According to r2SCAN, orthorhombic HfCrMn (Imma) has a magnitude of the Cr quadrupole coupling constant of 6.19 MHz, a highest ν_NQR(Cr) of 3.10 MHz, a principal EFG component Vzz at the Mn site of -1.40 ×10²¹ V/m², a ηQ(Mn) of 0.37, a magnitude of the Mn quadrupole coupling constant of 11.2 MHz and a highest ν_NQR(Mn) of 3.27 MHz.
According to r2SCAN, tetragonal TmBi₂O₄I (P4/mmm) has a magnitude of the O quadrupole coupling constant of 3.83 MHz, a highest ν_NQR(O) of 1.04 MHz, a principal EFG component Vzz at the I site of 15.9 ×10²¹ V/m², a ηQ(I) of 0.00, a magnitude of the I quadrupole coupling constant of 265 MHz and a highest ν_NQR(I) of 79.4 MHz.
At the r2SCAN level, LiBaCuF6 (P312) shows a magnitude of the Ba quadrupole coupling constant of 60.4 MHz, a highest ν_NQR(Ba) of 30.2 MHz, a principal EFG component Vzz at the Cu site of 0.53 ×10²¹ V/m², a ηQ(Cu) of 0.01, a magnitude of the Cu quadrupole coupling constant of 2.82 MHz and a highest ν_NQR(Cu) of 1.41 MHz.
According to r2SCAN, RuO(SO4) (C2/c) has a magnitude of the S quadrupole coupling constant of 2.57 MHz and a highest ν_NQR(S) of 1.33 MHz.
At the r2SCAN level, tetragonal NaIF₄ (I4/mcm) shows a magnitude of the I quadrupole coupling constant of 3891 MHz, a highest ν_NQR(I) of 1167 MHz, a principal EFG component Vzz at the F site of 14.7 ×10²¹ V/m² and a ηQ(F) of 0.08.
According to r2SCAN, ScZrFeNi (P4mm) has a magnitude of the Zr quadrupole coupling constant of 11.2 MHz, a highest ν_NQR(Zr) of 3.35 MHz, a principal EFG component Vzz at the Fe site of 0.85 ×10²¹ V/m², a ηQ(Fe) of 0.00, a principal EFG component Vzz at the Ni site of -1.25 ×10²¹ V/m² and a ηQ(Ni) of 0.00.
At the r2SCAN level, La2NCl (R-3m) shows a magnitude of the N quadrupole coupling constant of 0.130 MHz, a highest ν_NQR(N) of 0.098 MHz, a principal EFG component Vzz at the Cl site of 2.28 ×10²¹ V/m², a ηQ(Cl) of 0.00, a magnitude of the Cl quadrupole coupling constant of 4.50 MHz and a highest ν_NQR(Cl) of 2.25 MHz.
According to r2SCAN+rVV10, monoclinic K₂USb₂Se₆ (C2/m) has a magnitude of the Sb quadrupole coupling constant of 44.6 MHz and a highest ν_NQR(Sb) of 12.8 MHz.
At the r2SCAN level, tetragonal SrTc₂F₁₁ (I4/mcm) shows a magnitude of the Tc quadrupole coupling constant of 36.4 MHz and a highest ν_NQR(Tc) of 5.88 MHz.
According to r2SCAN, tetragonal CaCuP (I4₁md) has a magnitude of the Cu quadrupole coupling constant of 60.0 MHz, a highest ν_NQR(Cu) of 30.0 MHz, a principal EFG component Vzz at the P site of -2.42 ×10²¹ V/m² and a ηQ(P) of 0.19.
According to r2SCAN, tetragonal Sr₂CuAu₄Sn₃ (P4̄m2) has a magnitude of the Cu quadrupole coupling constant of 15.2 MHz and a highest ν_NQR(Cu) of 7.60 MHz.
According to r2SCAN, hexagonal Ti₃Nb₃GeSi₂ (P6̄2m) has a magnitude of the Nb quadrupole coupling constant of 23.1 MHz, a highest ν_NQR(Nb) of 3.78 MHz, a principal EFG component Vzz at the Ge site of -6.66 ×10²¹ V/m², a ηQ(Ge) of 0.00, a magnitude of the Ge quadrupole coupling constant of 31.6 MHz and a highest ν_NQR(Ge) of 5.26 MHz.